First-principles data

1. Cu2CdSiTeSe3 in Cm: r2SCAN+rVV10 calculated band gap 0.70 eV
2. Ca₃Cu₁₂CdSn₁₆O₄₈ in Fm3̄: HSE06 D_calc 6.78 g/cm³, formation energy with respect to competing phases 27 meV per atom
3. NaBiF₆ in R3̄: r2SCAN+rVV10 modulus of elasticity in shear 11 GPa, modulus of elasticity in tension 29 GPa
4. Ca₂ZnN₂ in I4/mmm: r²SCAN D_calc 3.62 g/cm³, formation energy with respect to competing phases -118 meV per atom, E_coh 3.91 eV/atom
5. K₂Zn₅As₄(100) slab in Cmcm: r²SCAN (remark: on (100), next to As and Zn) r2SCAN dissociative adsorption energy of H₂ (adjacent fragments) 0.20 eV
6. CaAu₁₁Al in C2/m: r²SCAN modulus of elasticity in shear 18 GPa, modulus of elasticity in tension 51 GPa
7. monoclinic LaPt₂Ge₂(101̄) slab in P2₁/c: r²SCAN surface energy per unit area 1.25 J/m²
8. U₂RuC₂ in I4/mmm, face: (0 0 1): r²SCAN (001) surface energy (lowest-energy termination) 1.37 J/m², Φ_(001) (most stable termination) 2.40 eV
9. zinc-blende InP in F4̄3m, Zn at the In position: a hydrogen-like model (on r2SCAN+rVV10's band mass) (remark: a hydrogen-like estimate) deepest defect level measured from the nearest band edge 0.05 eV, Zn acceptor level above the valence band maximum 0.05 eV
10. L10 AgSbTe₂: r2SCAN+rVV10 compression modulus 60 GPa [expt.: AgSbTe2 (Fm-3m): bulk modulus 45 GPa]
11. Ni₄CuZn₃ in P4/mmm: r²SCAN modulus of elasticity in shear 57 GPa, modulus of elasticity in tension 155 GPa
12. BaCdGeTe₄ in Ama2: r²SCAN cell volume per atom 37.6 Å^3/atom
13. TiW₇(100) slab in P4/mmm: BEEF-vdW, on RPBE's structures H adsorption energy (BEEF-vdW) -0.81 eV
14. Ca₃Ni₃Zn(010) slab in Cmcm, spin-unpolarized: r2SCAN+rVV10 surface energy per unit area 0.88 J/m²
15. D019 MoIr₃(0001) slab: RPBE E_ads(O) from RPBE -0.24 eV, E_ads(N) from RPBE -0.36 eV, difference in energy of adsorption (N minus O) at the GGA-RPBE level -0.117 eV
16. Cd₅TeSe₄ in P3m1: r2SCAN+rVV10 D_calc 5.64 g/cm³, formation energy with respect to competing phases 12 meV per atom, E_coh 2.67 eV/atom